Simulation summary

rev-vdW-DF2 run on PtCl2(CO)2 adsorbed on Si-terminated PtSi(011) (axes b < a < c) precovered with 3.8 CH3 per nm², 1.58 nm² cell (remark: the layer rearranges into a higher form than its reference, and a lower one may exist; an adsorbed state may be short-lived; it may split as it lands) finished: shortest Pt–Si bond length between adsorbate and surface = 2.44 Å, shortest bond between an Pt atom of the adsorbate and an Pt atom of the surface = 2.78 Å, shortest C–Si bond length between adsorbate and surface = 1.92 Å, shortest Cl–Pt bond length between adsorbate and surface = 2.69 Å, r_max(Pt–C), adsorbate-internal bonds = 2.08 Å, r_max(C–O), adsorbate-internal bonds = 1.19 Å